Simulation summary

At the ωB97M-V/SMD//B3LYP-D4 with no outer waters level, the aqueous conversion of [Fe(C6H12NO4)(H2O)2]²⁺ (distorted octahedral, sextet, ligand bound by 2 alcohol OH, 1 amine N and 1 carboxyl O, protonated at coordinated alcohol O ×2) to [Fe(C6H13NO4)(OH)(H2O)4]²⁺ (octahedral, sextet, ligand bound by 1 carboxyl O, protonated at alcohol O ×2 and amine N) (balanced by liquid water; ligand, in any protonation state: bicinate) (remark: not checked against measurements) shows a ΔG⦵ at 25 °C of 8.5 kJ/mol. At the LC-ωPBE-D3(BJ)/SMD//B3LYP-D4 with no outer waters level, the aqueous conversion of [Pb(C2H4NO2)2] (distorted seesaw, singlet, ligand bound by 2 amine N and 2 carboxyl O) to [Pb(C2H4NO2)2(H2O)] (square pyramidal, singlet, ligand bound by 2 amine N and 2 carboxyl O) (balanced by liquid water; ligand, in any protonation state: glycinate) (remark: not checked against measurements) shows a ΔG⦵ at 25 °C of 19.1 kJ/mol. At the LC-ωPBE-D3(BJ)/SMD//B3LYP-D4 with no outer waters level, the aqueous conversion of [Ba(OH)(H2O)7]⁺ (dodecahedral, singlet) to [Ba(OH)(H2O)5]⁺ (octahedral, singlet) (balanced by liquid water) (remark: not checked against measurements) shows a ΔG⦵ at 25 °C of 6.8 kJ/mol. At the ωB97M-V/SMD//B3LYP-D4 with 12 explicit outer waters and a learned potential's vibrations level, the aqueous conversion of [As(C3H3O4)2(OH)4]⁻ (octahedral, singlet, ligand bound by 2 carboxyl O, protonated at carboxyl O ×2) to [As(C3H2O4)(C3H3O4)(OH)3]⁻ (octahedral, singlet, ligand bound by 3 carboxyl O, protonated at carboxyl O) (balanced by liquid water; ligand, in any protonation state: malonate) (remark: not checked against measurements; unsure by about 10 kJ/mol) shows a ΔG⦵ at 25 °C of 25.0 kJ/mol.